Simulation summary

ZnEt2 adsorbed on hydroxylated wurtzite ZnO(10-10), with 3.0 terminal OH, 3.0 bridging OH and 3.0 H2O per nm², molecular adsorbate, areal density 0.75 nm⁻²
functional: r²SCAN+rVV10
shortest Zn-O bond length between adsorbate and surface: 2.42 Å
largest Δd(Zn-C) on adsorption: 0.026 Å

ZnMe2 adsorbed on hydroxylated anatase TiO2(001), with 4.7 terminal OH per nm², molecular adsorbate, areal density 0.78 nm⁻²
functional: r²SCAN+rVV10
remark: the real surface's reconstruction is left out
shortest Zn-O bond length between adsorbate and surface: 2.55 Å
largest Δd(Zn-C) on adsorption: 0.030 Å

ZnMe2 adsorbed on Si(100)-(2×1), with one OH and one H on each dimer, and every OH on the same side of the row, molecular adsorbate, areal density 0.85 nm⁻²
functional: r²SCAN+rVV10
shortest Zn-O bond length between adsorbate and surface: 2.45 Å
largest Δd(Zn-C) on adsorption: 0.017 Å